Computed values

otherwise H-passivated (110) surface of Si, band of the Si-Si stretch of SiH3 bonded to Si (mixed with the motion of the slab's own bonds; one mode per cell) at the reacting site after the step SiH4(g) → SiH3* + H* (at two bonded surface atoms (bare Si and bare Si)), computational cell 1.3 nm² in area by rev-vdW-DF2 (remark: the product may have lower forms; less sure, as it couples to atoms that were held) → band position (harmonic approximation) 438 cm-1
SiO2(101) (α-cristobalite, 4.9 single silanols/nm²), gain peak (mostly the antisymmetric deformation of CH3 bonded to N) in the infrared difference spectrum (after less before, reacting groups only, field normal to the surface, 20 cm-1 line width) of the step O-H* + SiMe2(NMe2)2 → O-SiMe(NMe2)2* + CH4, computational cell 1.6 nm² in area by r²SCAN+rVV10 (remark: such values missed their lab check in r2SCAN+rVV10; the product may have lower forms) → band position (harmonic approximation) 1493 cm-1